Computed values

amorphous InGaZnO₄ quenched at 3 K/ps, mean spectrum of 32 random O atoms, defect-free, 1 eV broadening, energy scale calibrated to ZnO's measured peak by LAK with a full core hole on r2SCAN geometries (remark: such values missed their lab check; a learned potential made the glass) -> onset energy of the oxygen K-edge NEXAFS spectrum at the 0.25 Mb level 532.07 eV, center of gravity of the O K-edge absorption from 528 to 548 eV 538.48 eV, photon energy at the only peak of the oxygen K-edge X-ray absorption spectrum 534.3 eV